DFT results

Compound  Symmetry  Case  Theory  Remark  Result
Hf3Ni4Si4  #71  -  DFT (r2SCAN)  -  lattice constant a 3.826 Å; lattice constant b 6.332 Å; lattice constant c 12.56 Å
CaSc2In3  P4/mmm  (101) surface, 13.6 Å film  DFT-PBEsol  -  density of states within about 0.2 eV of the Fermi level 0.785 states/eV per atom
KTaO3  #12  substitutional Hf impurity at the Ta site (HfTa), 1/6 substitution  DFT (LDA)  -  net spin moment of the cell 1 μB; largest spin moment on one atom 0.427 μB
Pt3Ni2CuAl6  #65  neutral antisite Al on the Ni sublattice (AlNi), 24-site supercell  DFT-PBEsol  -  density of states within about 0.4 eV of the Fermi level 0.288 states/eV per atom
BaScAuTe3  #63  (110) slab, 8.3 Å thin film  hybrid DFT (HSE06)  -  electron affinity 3.09 eV
CsNaHgTe2  #119  (100) slab, 7.1 Å thin film  DFT (r2SCAN)  -  electron affinity 3.44 eV
Mn2Fe3Pd3Ni2  #99  -  DFT-PBEsol  not the ground state  lattice constant a 2.683 Å; lattice constant c 17.61 Å
SrRu2GeAs  #107  -  SG4  -  density of states within about 0.4 eV of the Fermi level 0.504 states/eV per atom